{"compound": "Sc3As2S", "space_group": "P-3m1", "method": "HSE06", "enthalpy of formation [eV per atom]": -1.77}
{"compound": "InGa3SbAs3", "space_group": "Pm", "method": "r²SCAN+SOC", "remark": "doubtful: it includes the strain energy of another functional's geometry", "enthalpy of formation [eV per atom]": -0.36}
{"compound": "ScAlO3", "space_group": "R3c", "method": "RPA@r²SCAN", "enthalpy of formation [eV per atom]": -3.58}
{"compound": "Ti2NbN3", "space_group": "I4/mmm", "method": "r²SCAN", "enthalpy of formation [eV per atom]": -1.70}
{"compound": "Ti4RhCu3", "space_group": "P4mm", "method": "HSE06", "enthalpy of formation [eV per atom]": -0.28}
{"compound": "BaHfSbP", "space_group": "Cm", "method": "HSE06", "enthalpy of formation [eV per atom]": -1.05}
{"compound": "CaMgLuWO6", "space_group": "Cm", "method": "MS-B86bl", "remark": "doubtful: the cell isn't fully relaxed", "enthalpy of formation [eV per atom]": -2.51}
{"compound": "K2NaIBr2", "space_group": "Immm", "method": "rev-vdW-DF2", "remark": "doubtful: it includes the strain energy of another functional's geometry", "enthalpy of formation [eV per atom]": -1.81}
{"compound": "In4GeBi2S", "space_group": "I-42m", "method": "SevenNet-l3i5 (machine-learned potential)", "enthalpy of formation [eV per atom]": -0.07}
{"compound": "TiPtIn", "space_group": "P63/mmc", "method": "LDA", "enthalpy of formation [eV per atom]": -0.62}
{"compound": "Al4P2AsSb", "space_group": "Pmm2", "method": "PBEsol+D3(BJ)-ATM+SOC", "enthalpy of formation [eV per atom]": -0.32}
{"compound": "MoRu3", "space_group": "I4/mmm", "method": "MACE-MPA-0 (machine-learned potential)", "enthalpy of formation [eV per atom]": 0.04}
{"compound": "Hf2AlSi2", "space_group": "Immm", "method": "MACE-MPA-0 (machine-learned potential)", "enthalpy of formation [eV per atom]": -0.62}
{"compound": "KCu3O2", "space_group": "P-3m1", "method": "HSE06", "enthalpy of formation [eV per atom]": -0.76}
{"compound": "TaMo2", "space_group": "Cmme", "method": "LDA", "enthalpy of formation [eV per atom]": -0.05}
{"compound": "AgGaSe2", "space_group": "P42/m", "method": "LDA", "enthalpy of formation [eV per atom]": -0.26, "measured": "AgGaSe2 (I-42d): formation enthalpy = -239.4 kJ/mol (298 K, EMF)"}
{"compound": "chalcopyrite BeSiAs2", "method": "PBEsol", "enthalpy of formation [eV per atom]": -0.21}
{"compound": "Mg2Sc2Si2O", "space_group": "I4/mmm", "method": "SevenNet-l3i5 (machine-learned potential)", "enthalpy of formation [eV per atom]": -1.01}
{"compound": "Tl2PbGeBr6", "space_group": "R3", "method": "BLYP", "enthalpy of formation [eV per atom]": -1.01}
{"compound": "Li4NI", "space_group": "P4/nmm", "method": "PBEsol+D3(BJ)", "enthalpy of formation [eV per atom]": -0.53}
{"compound": "Sc2AuGa3", "space_group": "P3m1", "method": "LDA", "enthalpy of formation [eV per atom]": -0.75}
{"compound": "PrGaSe2", "space_group": "Pm", "method": "PET-OMat-S (machine-learned potential)", "enthalpy of formation [eV per atom]": -1.32}
{"compound": "chalcopyrite CuGaSe2", "method": "HSE06", "enthalpy of formation [eV per atom]": -0.64, "measured": "formation enthalpy = -316.6 kJ/mol"}
{"compound": "Nb6C3N2", "space_group": "C2/m", "method": "HSE06", "enthalpy of formation [eV per atom]": -0.90}
{"compound": "In2GaAlSbAs3", "space_group": "P1", "method": "PET-OMat-S+D3(BJ) (machine-learned potential)", "enthalpy of formation [eV per atom]": -0.19}
{"compound": "V2TiO5", "space_group": "Cmcm", "method": "PBEsol", "enthalpy of formation [eV per atom]": -2.58}
{"compound": "ScNi2Al", "space_group": "P63/mmc", "method": "LAK", "enthalpy of formation [eV per atom]": -0.51}
{"compound": "RhPdCu6", "space_group": "P4/mmm", "method": "PBEsol", "enthalpy of formation [eV per atom]": -0.01}
{"compound": "MgPdCuGa", "space_group": "F-43m", "method": "SG4", "enthalpy of formation [eV per atom]": -0.43}
{"compound": "BeCdSn2Sb3As", "space_group": "Cm", "method": "HSE06", "enthalpy of formation [eV per atom]": -0.09}
{"compound": "Cd5ZnS4Se2", "space_group": "Cm", "method": "r²SCAN", "enthalpy of formation [eV per atom]": -0.81}
{"compound": "Mo2B", "space_group": "P-31m", "method": "PET-MAD-S 1.6 (machine-learned potential)", "enthalpy of formation [eV per atom]": -0.19, "measured": "Mo2B (tetragonal, I4/mcm): formation enthalpy = -106.8 kJ/mol, or -0.369 eV/atom"}